DFT results

Crystal  Theory  Remark  Result
a-(SnO2)0.418(ZnO)0.341(In2O3)0.099(GeO2)0.143  r2SCAN with HSE06's shift  a learned potential made the glass  n (λ = 633 nm) 2.020
a-Al2O3–MgO (75.4 mol% Al2O3, 24.6 mol% MgO)  r2SCAN  a learned potential made the glass  low-frequency dielectric constant 8.51
a-(HfO2)0.71(Al2O3)0.29  r2SCAN  a learned potential made the glass  low-frequency dielectric constant 15.2
amorphous Zr50Al28Hf16Nb6 oxide  r2SCAN  a learned potential made the glass  low-frequency dielectric constant 20.7
a-Ga11.5As24Se64.5 (at.%)  r2SCAN+D3  a learned potential made the glass  computed Eg (without band tails) 1.57 eV
amorphous Ti53Si38Hf9 oxide  r2SCAN+rVV10  a learned potential made the glass  mass density 3.586 g/cc; Young's modulus of elasticity 82.5 GPa; avg. CN of cations 4.83; mean bond length ⟨d⟩ 1.833 Å; formation energy per atom -3.17 eV/atom
amorphous Si58Al37B5 oxide  r2SCAN with HSE06's shift  a learned potential made the glass  computed E_Tauc 6.52 eV; n (λ = 633 nm) 1.511
amorphous Si93Zr7 oxynitride with 45% N  r2SCAN with HSE06's shift  a learned potential made the glass  computed E_Tauc 3.94 eV; n (λ = 633 nm) 1.817
a-In20Ge8Sb32Te40 (at.%)  r2SCAN with HSE06's shift  a learned potential made the glass; this method failed a lab check: Tauc gap, between like materials  computed E_Tauc 0.329 eV
a-(Nb2O5)0.495(Ta2O5)0.339(SiO2)0.165  r2SCAN+rVV10  a learned potential made the glass  mass density 5.115 g/cc; Young's modulus of elasticity 70.4 GPa; avg. CN of cations 5.34; mean bond length ⟨d⟩ 1.921 Å; formation energy per atom -2.90 eV/atom
amorphous Ge40Sb20Te40  r2SCAN+rVV10  a learned potential made the glass  mass density 5.638 g/cc; Young's modulus of elasticity 32.6 GPa; mean coordination number ⟨r⟩ 3.10; mean bond length ⟨d⟩ 2.711 Å; formation energy per atom 0.0811 eV/atom
Co69P24C7 metallic glass (at.%)  r2SCAN  a learned potential made the glass  mass density 7.634 g/cc; mean coordination number ⟨r⟩ 10.9; mean bond length ⟨d⟩ 2.417 Å; formation energy per atom -0.0951 eV/atom
amorphous Si42Al30B28 oxynitride with 15% N  r2SCAN with HSE06's shift  a learned potential made the glass  computed E_Tauc 6.00 eV; n (λ = 633 nm) 1.570
a-Ge40Si21Se39 (at.%)  r2SCAN with HSE06's shift  a learned potential made the glass  n (λ = 1550 nm) 3.386
a-(ZrO2)0.552(TiO2)0.232(Ta2O5)0.105(SiO2)0.11  r2SCAN+rVV10  a learned potential made the glass  mass density 5.342 g/cc; Young's modulus of elasticity 109 GPa; avg. CN of cations 5.90; mean bond length ⟨d⟩ 2.027 Å; formation energy per atom -3.38 eV/atom
a-(SiO2)0.6(CaO)0.4  r2SCAN with HSE06's shift  a learned potential made the glass  computed E_Tauc 6.51 eV; n (λ = 633 nm) 1.614